tetragonal (P42/nmc) Hf0.5Zr0.5O2 with Al on 6.25% of the cation sites and Ta on 6.25% of the cation sites, stress-free, one quasi-random Hf14Zr14Al2Ta2O64 cell
functional: DFT-HSE06
remark: not checked against measurements; the tetragonal cell is distorted, and is tetragonal only on average
shortest edge of the pseudocubic cell: 5.056 Å
middle edge of the pseudocubic cell: 5.091 Å
longest edge of the pseudocubic cell: 5.253 Å

(La, N) co-substituted perovskite SrTiO₃ (1 La on Sr sites and 1 N on O sites per 4 formula units), minimum-energy configuration among those sampled, fully optimized, P1 symmetry, a ≤ b ≤ c in pseudocubic notation
functional: PBEsol on r2SCAN+rVV10 geometries
remark: not checked against measurements
mean Born effective charge of Sr along a: 2.53 e
mean Born effective charge of Sr along b: 2.56 e
mean Born effective charge of Sr along c: 2.57 e
mean Born effective charge of La along a: 4.26 e
mean Born effective charge of La along b: 4.15 e
mean Born effective charge of La along c: 4.16 e